First-principles data

transition state in the aqueous cleavage of the Si-Cl bond of Si(OSiH3)3-Cl (a cluster model of SiO2 with leftover Cl) by OH⁻, 3 further explicit waters, etchant at 1 mol/L, direct path with no adduct; at this point: Si-O forms and Si-Cl breaks by ωB97M-V/SMD//B3LYP-D4 => Si-Cl Wiberg bond order (bond to the leaving group) 0.76, intrinsic atomic orbital charge on the central Si 1.77 e, intrinsic atomic orbital charge on the leaving Cl -0.42 e, Si-O Wiberg bond order (forming bond) 0.12
first transition state in the aqueous cleavage of the Si-Cl bond of SiCl3-Cl by HF, 3 further explicit waters, etchant at 1 mol/L, associative path; at this point: Si-F forms and 2 H transfers by ωB97M-V/SMD//B3LYP-D4 => Si-Cl Wiberg bond order (bond to the leaving group) 0.88, intrinsic atomic orbital charge on the central Si 1.20 e, intrinsic atomic orbital charge on the leaving Cl -0.31 e, Si-F Wiberg bond order (forming bond) 0.14
the second intermediate in the aqueous cleavage of the Si-Cl bond of SiCl2(OH)-Cl by water (helped by HF), 3 further explicit waters, etchant at 1 mol/L, associative path; at this point: adduct by ωB97M-V/SMD//B3LYP-D4 => Si-Cl Wiberg bond order (bond to the leaving group) 0.67, intrinsic atomic orbital charge on the central Si 1.49 e, intrinsic atomic orbital charge on the leaving Cl -0.48 e
the intermediate in the aqueous cleavage of the Si-Cl bond of Si(OSiH3)2(OH)-Cl (a cluster model of SiO2 with leftover Cl) by HF, 3 further explicit waters, etchant at 1 mol/L, associative path; at this point: adduct by ωB97M-V/SMD//B3LYP-D4 => Si-Cl Wiberg bond order (bond to the leaving group) 0.52, intrinsic atomic orbital charge on the central Si 1.81 e, intrinsic atomic orbital charge on the leaving Cl -0.59 e, Si-F Wiberg bond order (new bond) 0.47